Computed values

Calculations on Ba2Pt6GeAs in R-3m, #166 with GGA-PBEsol yield a calculated band-gap energy of 0.00 eV.